DFT results

Within HSE06 on r2SCAN geometries, a Ga atom (bonded to 6 O at 1.93 to 2.16 Å) in a-InGaZnO4 (cooling rate 270 K/ps) (defect-free quenched configuration #1) (remark: such values missed their lab check; a learned potential made the glass) is found to have a gallium-71 quadrupolar coupling C_Q of 5.8 MHz.